Computed values

[r²SCAN] zinc indium aluminum sulfide (ZnInAlS4) in I-4, tetragonal: electron Fröhlich coupling constant = 0.763, polaronic binding energy of a conduction electron = 29 meV, polaron-renormalized electron effective mass = 0.30 m0, effective LO phonon energy ħω_LO = 38 meV
[r²SCAN+U] beryllium chromium oxide (BeCr2O4) in Pnma, orthorhombic: per-axis rms displacement of Be atoms from equilibrium at 298 K = 0.067 Å, per-axis rms displacement of Cr atoms from equilibrium at 298 K = 0.051 Å, per-axis rms displacement of O atoms from equilibrium at 298 K = 0.060 Å
[r²SCAN+rVV10] silver bismuth fluoride (AgBi2F12) in P-1, triclinic: heat capacity per unit mass at constant volume and 298 K = 0.422 J/(g K)
[r²SCAN] Tm2Pd2Pb in P4/mbm: r.m.s. band velocity at the Fermi level = 0.61 ×10⁶ m/s, ω_log = 8.2 meV, λ-weighted rms phonon frequency √⟨ω²⟩ = 9.9 meV, λ⟨ω²⟩ = 40 meV², energy below which phonons contribute 50% of the EPC constant λ = 8.9 meV, highest phonon energy ħω_max = 21 meV
[r²SCAN+U] bismuth nickel iron oxide (BiNi2FeO6) in R3, rhombohedral: vibrational Helmholtz free energy at 50 K = 63 meV atom⁻¹, vibrational Helmholtz free energy at 100 K = 62 meV atom⁻¹, vibrational Helmholtz free energy at 200 K = 54 meV atom⁻¹, vibrational Helmholtz free energy at 298 K = 38 meV atom⁻¹, vibrational Helmholtz free energy at 600 K = -47 meV atom⁻¹, vibrational Helmholtz free energy at 1000 K = -215 meV atom⁻¹
[r²SCAN] SbO(AsO4) in P212121, orthorhombic, temp. 300 K: phonon frequency below which 50% of the heat is carried = 54 cm-1, phonon frequency below which 90% of the heat is carried = 128 cm-1
[r²SCAN] sodium neodymium oxide (NaNdO2) in I41/amd, tetragonal, temp. 300 K: phonon frequency below which 50% of the heat is carried for a grain size of 100 nm = 88 cm-1, phonon frequency below which 90% of the heat is carried for a grain size of 100 nm = 287 cm-1
[HSE] NdCuW2O8 in P-1, electrons: S (300 K, doping 1e+18 cm⁻³) = -600 uV/K, S (300 K, doping 1e+19 cm⁻³) = -402 uV/K, S (300 K, doping 1e+20 cm⁻³) = -209 uV/K, S (300 K, doping 1e+21 cm⁻³) = -62 uV/K